DFT results

At the r²SCAN+D3(BJ) level, Ti2HgCl4 [C2/m, #12] (pressure: 1.5 GPa) shows a maximum distance from Ti to its first-shell neighbors of 2.757 Å and a (V − V0)/V0 of -6.958 %. At the r2SCAN meta-GGA level, Ti3MoSi2 [Fmm2, #42] (uniaxial strain ε = +1% along [010]) shows a maximum distance from Ti to its first-shell neighbors of 3.286 Å and a mean transverse strain ε_trans of -0.227 %. At the r2SCAN meta-GGA level, titanium diselenide [Pbcn, #60] (ε_biax = -2.4% in the (001) plane) shows a maximum distance from Ti to its first-shell neighbors of 2.647 Å and a perpendicular strain ε⊥ along the (001) normal of 1.358 %. At the r2SCAN meta-GGA level, TiRh5 [Cmmm, #65] (pressure: 10 GPa) shows a maximum distance from Ti to its first-shell neighbors of 2.674 Å and a (V − V0)/V0 of -3.484 %. According to r2SCAN meta-GGA, MgZrTiO5 [Cmc21] (at 2 GPa) has a maximum distance from Ti to its first-shell neighbors of 2.173 Å and a (V − V0)/V0 of -1.218 %. At the r2SCAN meta-GGA level, TiNb2Al9 [Fmmm, #69] (pressure: 7.5 GPa) shows a maximum distance from Ti to its first-shell neighbors of 2.822 Å and a (V − V0)/V0 of -5.102 %. According to r²SCAN+D3(BJ), TiMoReS6 [Cm] (at 3 GPa) has a maximum distance from Ti to its first-shell neighbors of 2.429 Å and a (V − V0)/V0 of -5.313 %. According to r2SCAN meta-GGA, Hf3Ti2In [Cmmm] (at 6 GPa) has a maximum distance from Ti to its first-shell neighbors of 3.107 Å and a (V − V0)/V0 of -4.910 %. At the r2SCAN meta-GGA level, Zr2TiNb6 [Fmmm, #69] (pressure: 3 GPa) shows a maximum distance from Ti to its first-shell neighbors of 3.294 Å and a (V − V0)/V0 of -2.172 %. At the r2SCAN meta-GGA level, Ti2MoAlN2 [Imm2] (at 8 GPa) shows a maximum distance from Ti to its first-shell neighbors of 2.063 Å and a (V − V0)/V0 of -3.926 %.